* Cu(111) under 1.5% of biaxial tension: RPBE work function 4.53 eV
* an O vacancy in amorphous Ga2O3, 180-atom sample no. 3, Fermi level at the conduction band minimum, against ½O2: HISS (remark: a learned potential made the glass; not checked against measurements) formation energy at the most stable site (charge +2) 4.41 eV, formation energy at the most stable site (charge 0) 3.33 eV
* hydroxylated wz-ZnO(0001) (5.6 μ-OH nm⁻²), surface O atom (bonded to H and Zn, and to Sn of the adsorbate; donating an H bond to O; 0.5 Å above the adsorbate-free surface's top heavy atom) beside the adsorbed product of the step O-H* + Sn(NMe2)4 → O-Sn(NMe2)3* + HNMe2, coverage 0.92 per nm²: r2SCAN ΔSCF on r2SCAN+rVV10 geometries (remark: its lab check passed, but had no case like this; the slab has an unscreened polarization field; the product may have lower forms) final-state (screening) part of the O 1s shift (relative to the substrate's own line) 0.84 eV
* gas-phase dissociative electron attachment e⁻ + TaCl4(OtBu) → TaCl4 + OtBu⁻: B2GP-PLYP-D3(BJ)//ωB97X-D3(BJ) (remark: not checked against measurements) thermochemical threshold energy at 0 K 2.72 eV
* amorphous In-Zn-O with In:Zn = 1:3, O atom (bonded to 2 In and 2 Zn at 2.00 to 2.16 Å), defect-free, quenched sample 1: HSE06 on r2SCAN geometries (remark: such values missed their lab check; a learned potential made the glass) quadrupole coupling C_Q of ¹⁷O -1.45 MHz
* the second transition state in the aqueous cleavage of the Si-N bond of Si(NHSiH3)F2-NHSiH3 (a cluster model of silicon nitride) by water, 3 further explicit waters, in pure water, associative path; at this point: H transfer: ωB97M-V/SMD//B3LYP-D4 Si-N Wiberg bond order (bond to the leaving group) 0.72, intrinsic atomic orbital charge on the central Si 1.88 e, intrinsic atomic orbital charge on the leaving N -1.17 e
* the gas-phase dissociative ionization e⁻ + Ta(OMe)2 → Ta(OMe) + OCH3⁺ (rearranged) + 2 e⁻: CCSD(T)//ωB97X-D3(BJ) (remark: not checked against measurements; a ground state's spin is unsure; spin-contaminated) thermochemical threshold energy at 0 K 12.61 eV
* a-In–Ga–Zn–O with cation ratio In:Ga:Zn = 1:3:2, Zn atom (bonded to 4 O; 2.62 Å from the defect) at an O vacancy holding one H (charge -1; as H on metal; the missing O was bonded to 1 In, 1 Ga and 2 Zn; nearest metals Ga at 1.5 Å, Zn at 1.9 Å, Zn at 2.6 Å, In at 2.7 Å and Ga at 3.6 Å): DFT-r2SCAN (remark: not checked against measurements; a learned potential made the glass; it may ionize in a larger cell; metals trap two of the electrons, and in HSE06 such forms are almost never as stable as charge +1; without the cell's charged background, about 0.2 eV higher per unit of positive charge; with the core hole its sign may differ) initial-state Zn 1s binding-energy shift (relative to its element's mean in the defect-free film) 0.25 eV, initial-state Zn 1s binding-energy shift (relative to the same atom without the defect) -0.19 eV
* monoclinic O2Zr, point defect Si_Zr, net spin 1 μB at charge +1 and 0 μB at charge 0, in a metastable form at charge 0: DFT-r2SCAN (remark: it has rearranged away from the named sites; such energies were too low in their lab check) vertical emission energy if radiative (electron capture at charge +1) 2.41 eV
* intermetallic Al6Re (No. 63), axes b < a < c: DFT-r2SCAN lattice constant a 7.590 Å, lattice constant b 6.573 Å, lattice constant c 8.999 Å
* beta-N4Si3, nearest-neighbor Ge_Si–C_N pair, charge 0, spin 1/2, on the N site with 3 Si at a mean 1.73 Å, about Cs symmetry, nucleus: Si with 3 N at 1.73 Å and 1 C at 1.80 Å, 1.8 Å from the atom with the most spin, mean of 2 alike: DFT-HSE06 (remark: the isotropic part lacks core polarization) isotropic ²⁹Si hyperfine coupling a 37.6 MHz, axial ²⁹Si hyperfine coupling b (A∥ = a + 2b) -1.28 MHz
* amorphous In-Ga-Zn oxide (In:Ga:Zn = 5:1:3), O atom (bonded to 1 In and 3 Zn; 2.76 Å from the defect) at an O vacancy (charge +2; the missing O was bonded to 1 In, 1 Ga and 2 Zn; nearest metals Zn at 2.0 Å, Zn at 2.3 Å, In at 2.6 Å, Ga at 2.9 Å and Ga at 3.2 Å): HSE06 on r2SCAN geometries (remark: such values missed their lab check; a learned potential made the glass; includes a lasting rearrangement of the glass) quadrupole coupling C_Q of ¹⁷O -2.87 MHz
* isolated neutral Cr–Mo atom pair, lowest electronic state found, spin-unrestricted: scalar-relativistic r2SCAN expectation value of S² (0.25 Å apart) 0.00, expectation value of S² (0.3 Å apart) 2.03, expectation value of S² (0.35 Å apart) 2.01, expectation value of S² (0.4 Å apart) 2.00, expectation value of S² (0.45 Å apart) 2.05, expectation value of S² (0.5 Å apart) 1.01
* fcc Rh, point defect Li_Rh: RPBE (remark: the same calculation in PBEsol missed its lab check) isotropic principal value of the elastic dipole (positive if it expands the crystal) -2.5 eV
* HfZrO4 (Pc), interstitial O, polar orthorhombic phase, Hf and Zr in alternate (001) planes, charge +1, spin 1/2, about C1 symmetry, nucleus: O with 1 O at 1.31 Å, 2 Zr at 2.15 to 2.22 Å and 1 Hf at 2.86 Å, part of the defect, 1.31 Å from the atom with the most spin: DD-PBE0 on HSE06 geometries (remark: this charge is never the stable one) isotropic ¹⁷O hyperfine coupling a -27.8 MHz, axial ¹⁷O hyperfine coupling b (A∥ = a + 2b) -65.1 MHz, quadrupole coupling eQVzz/h of ¹⁷O -14.3 MHz, net spin on the atom (in its Voronoi cell) 0.358 electrons
* gaseous WCl2(NH2), name: amidodichlorotungsten: binary-encounter-Bethe (BEB) theory on Hartree-Fock orbitals with an ωB97M-V threshold (remark: not checked against measurements; Hartree-Fock's electronic state may differ from DFT's) peak total electron-impact ionization cross section 13.5 Å², electron energy at the peak of the ionization cross section 72 eV
* amorphous SiO2 with 4.1 OH per nm², reaction Ru(tmm)(CO)3 → Ru(tmm)(CO)2* + CO (Ru(tmm)(CO)3 = tricarbonyl(trimethylenemethane)ruthenium) at a full inhibitor layer of butanoic acid (bound by nPrCOOH + OH* → C4H7O2* + H2O; 3.4 per nm²), less one molecule per cell,, 1.45 nm² cell, gas at 10 Pa: transition-state theory on optB88-vdW//r2SCAN+rVV10 (remark: not checked against measurements; an unconfirmed saddle; one patch of a glass that a learned potential made; the slab has a lower form; with estimated vibrations) log10 of the net rate per site in s⁻¹, ignoring competing reactions (150 °C) -11.1, log10 of the net rate per site in s⁻¹, ignoring competing reactions (250 °C) -9.3, log10 of the net rate per site in s⁻¹, ignoring competing reactions (350 °C) -8.0
* H/Si(100)-(2×1) with H-Si-Si-H dimers, etch step (*Si)2(*SiH)SiH + H(g) → (*Si)(*SiH)SiH2 + *Si (H• breaking the Si-Si back bond; doped with As; As in place of a subsurface Si, two bonds from the site), 1.18 nm² cell: r2SCAN+rVV10 (remark: for very heavy doping, and the dopant's effect is uncertain by about 0.1 eV) length of the new Si-H bond in the product 1.53 Å
* isolated neutral Mg–Cr atom pair, lowest electronic state found, classical scattering by the repulsive part of the potential, by centre-of-mass energy: scalar-relativistic CCSD(T) (remark: not checked against measurements) momentum-transfer cross section (at 100 eV) 3.02 Å², momentum-transfer cross section (at 300 eV) 1.65 Å², momentum-transfer cross section (at 1000 eV) 0.736 Å², momentum-transfer cross section (at 3000 eV) 0.334 Å²
* gas-phase release of a singly charged chlorine cation from SnCl(NH2)3⁺ to form Sn(NH2)3: ωB97M-V//ωB97X-D3(BJ) (remark: not checked against measurements) dissociation energy at 0 K 8.07 eV
* Hf substituting for one Ta atom at a depth of 3.3 Å in Si-terminated TaSi2(10-12): RPBE on rescaled rev-vdW-DF2 geometries (remark: the same calculation in rev-vdW-DF2 missed its lab check on pure metals) substitution energy (Hf taken from solid Hf, Ta returned to solid Ta) 0.00 eV, segregation energy (from the like site 4.2 Å deep, negative if this site is favored) -0.07 eV
* interstitial O at the Σ7 (321)[-111] symmetric tilt grain boundary in CsCl-type NiAl, 1.09 solute atoms per nm²: DFT-r2SCAN (remark: the solute changed the boundary's structure) shortest O-Al distance 1.82 Å, shortest O-Ni distance 1.92 Å, Bader charge of the O solute -1.73 e, expansion normal to the boundary, relative to the clean one 0.13 Å
* wurtzite GaN (P63mc), interstitial N, charge +1, spin 1, about Cs symmetry, nucleus: Ga with 4 N at 1.92 to 1.95 Å, 4.56 Å from the atom with the most spin, mean of 2 alike: r2SCAN on HSE06 geometries (remark: the isotropic part lacks core polarization; in a test radical the isotropic part was over 25% off the all-electron value) isotropic ⁶⁹Ga hyperfine coupling a 6.98 MHz, axial ⁶⁹Ga hyperfine coupling b (A∥ = a + 2b) 1.02 MHz
* CoSi2 (Fm-3m), free-standing 3.01 nm thick (110) film, 16 atomic layers, 300 K, current along [1-10]: PBEsol on rescaled r2SCAN geometries (remark: not checked against measurements) ballistic conductance per width (Fermi level shifted by -0.2 eV) 30.2 G₀/nm, ballistic conductance per width (Fermi level shifted by -0.1 eV) 28.6 G₀/nm, ballistic conductance per width (Fermi level shifted by +0.1 eV) 26.3 G₀/nm, ballistic conductance per width (Fermi level shifted by +0.2 eV) 24.5 G₀/nm
* ZB Ga0.75Sc0.25N containing 16.7% yttrium (cation basis), stress-free, one quasi-random Ga28Sc12Y8N48 cell: r2SCAN+rVV10 volume per cation site 26.07 Å³
* Ta((CH3)3CN)(N(CH3)2)3(NH2) adsorbed on N-terminated ε-TaN(10-11): optB88-vdW//rev-vdW-DF2 (remark: the same calculation in rev-vdW-DF2 missed its lab check) formation energy (against Ta(s), CH4(g), NH3(g) and H2(g)) 2.26 eV
* wurtzite Zn0.67Mg0.33O alloyed with Be at 8.33% of the cation sites, stress-free, one quasi-random Zn28Mg16Be4O48 cell, uniform polarization reversal through the layered hexagonal structure: DFT (LDA) (remark: not checked against measurements) switching barrier 80.1 meV per formula unit, energy of the reversed state relative to the start, with the dopants left in place -1.3 meV per formula unit, spontaneous polarization (half the charge switched along c) 86.8 μC/cm²
* clean RuAl(110) slab, C atom (bonded to O and Ru, and to 2 Ru and Al of the surface; one of 3 alike) of intact adsorbed tricarbonyl(2,3-dimethylbutadiene)ruthenium, coverage 1.00 per nm²: RPBE ΔSCF on r2SCAN+rVV10 geometries (remark: its lab check passed, but had no case like this; at best metastable, as a reacted form is lower) core-level C 1s binding energy (from the Fermi level, calibrated to one measured line) 285.37 eV
* substrate-free ultrathin HfO2 film (polar orthorhombic Pmn21 parent phase, (011) orientation, 5 cation layers), indexed on a 3.4 × 5.1 × 3.8 Å cell, with 1 × (OH⁻ added on the positive face and H⁺ added on the negative face) per 43 Å² cell, faces named by its polarization as cut: r2SCAN+rVV10 (remark: not checked against measurements; the film left that phase as it relaxed, and what it became depends on the search) excess stress per face along the cell's 6.81 Å edge (positive if tensile) 1.28 N/m, excess stress per face perpendicular to the cell's 6.81 Å edge (positive if tensile) 1.53 N/m, magnitude of the shear excess stress per face along the cell's 6.81 Å edge 0.72 N/m
* Ta (Im-3m), in compression along [100], other stresses relaxed: DFT-r2SCAN transverse strain (along [010], at 0.8% compressive strain) 0.3 %, transverse strain (along [010], at 2% compressive strain) 0.8 %, transverse strain (along [010], at 4% compressive strain) 1.6 %, transverse strain (along [010], at 5% compressive strain) 2.1 %, transverse strain (along [010], at 5.5% compressive strain) 2.4 %, transverse strain (along [010], at 6% compressive strain) 2.7 %
* step MoOCl4* + Si* → MoOCl3* + SiCl* on Mo3Si(110) with Si termination: optB88-vdW//rev-vdW-DF2 (remark: this method puts whole depositions too far uphill) reaction energy (each species adsorbed separately) -0.32 eV
* a-In–Ga–Zn–O with cation ratio In:Ga:Zn = 4:2:3, O atom (bonded to 2 Ga and 1 Zn; 1.88 Å from the defect) at interstitial H (charge -1; as a hydroxyl; nearest metals Zn at 2.7 Å, Ga at 2.7 Å, Zn at 2.7 Å, In at 2.8 Å and In at 3.0 Å): DFT-r2SCAN (remark: such values missed their lab check; a learned potential made the glass; metals trap two of the electrons, and in HSE06 such forms are almost never as stable as charge +1; includes a lasting rearrangement of the glass) quadrupole coupling C_Q of ¹⁷O 4.32 MHz, field-gradient asymmetry η 0.25